Computed values

B3LYP-D4/C-PCM gives the second intermediate in the aqueous cleavage of the Sn-O bond of Sn(OH)3-OIn(OH)2(H2O) (a cluster model of an oxide of In, Ga, Zn or Sn, such as IGZO or ITO) by HF2⁻ (3 further explicit waters, etchant at 1 mol/L, a path on which the metal first binds the new group; at this point: with the bond whole and a new group other than water on the metal) a Sn-O distance (bond to the leaving group) of 2.131 Å.

PBEsol on r2SCAN+rVV10 geometries gives a freestanding (110) film of cubic-phase CeO$_2$ (fluorite, space group Fm-3m) with a thickness of 8 cation layers (biaxially strained by -2%, no adsorbates) (remark: not checked against measurements) a surface energy (mean of both faces, relative to the equally strained crystal) of 1.1 J/m², an energy relative to the bulk cubic (fluorite, Fm-3m) phase without strain of 372.4 meV per cation, an energy of the equally strained crystal that it was cut from relative to the bulk cubic (fluorite, Fm-3m) phase without strain of 16.1 meV per cation and a magnitude of the difference between its faces' vacuum levels of 0.00 eV.

r2SCAN+rVV10 predicts that MgCp2 adsorbed on β-Si3N4(0001) with 6.0 OH and 6.0 NH per nm² (coverage 0.67 per nm², intact) (remark: not checked against measurements; the surface is metastable, as it has a lower form) has an adsorption energy (negative if bound) of -0.62 eV.

HISS gives interstitial Ru in wurtzite GaN [P63mc] (net spin 1 μB at charge +1 and 0 μB at charge 0, in a metastable form at charge +1) (remark: one charge is never the lowest (negative U); the spin is unsure; such values missed their lab check) an emission width at 0 K (electron capture at charge +1) of 0.42 eV and an emission width at 0 K (hole capture at charge 0) of 0.42 eV.

DFT (r2SCAN) predicts that an O atom (bonded to 1 In and 2 Zn at 1.85 to 2.15 Å) in amorphous indium gallium zinc oxide with an atomic ratio of In:Ga:Zn = 2:1:3 (pristine, quenched model 1) (remark: such values missed their lab check; a learned potential made the glass) has a quadrupole coupling C_Q of ¹⁷O of -3.14 MHz and a field-gradient asymmetry η of 0.66.

optB88-vdW//rev-vdW-DF2 gives the reaction CH3CH2CH2* → CH3CH2CH* + H* on Co(0001) (remark: not checked against measurements) a reaction energy (each species adsorbed separately) of -0.13 eV.

binary-encounter-Bethe (BEB) theory on Hartree-Fock orbitals with an ωB97M-V threshold gives gaseous SiF2(NMe2) (name: (dimethylamido)difluorosilicon) (remark: not checked against measurements) an electron-impact ionization rate coefficient (Maxwellian electrons, kT = 2 eV) of 2.7e-16 m³/s, an electron-impact ionization rate coefficient (Maxwellian electrons, kT = 3 eV) of 1.8e-15 m³/s, an electron-impact ionization rate coefficient (Maxwellian electrons, kT = 5 eV) of 1.2e-14 m³/s and an electron-impact ionization rate coefficient (Maxwellian electrons, kT = 10 eV) of 6.6e-14 m³/s.

PBE0-D3(BJ) on r2SCAN+rVV10 geometries predicts that the reaction Si-O + HF → Si-F + H-O of one molecule with one Si-O bond in amorphous SiO2 of ordinary density, built by bond switching (at one 1.62 Å bond picked as typical, with the attacked Si bonded to 4 O, and the leaving O to 2 Si at an angle of 157° to the bond) (remark: not checked against measurements; the glass is a bond-switching model) has an energy of the molecule beside the bond before it reacts (relative to the free gas and the empty glass) of -0.22 eV.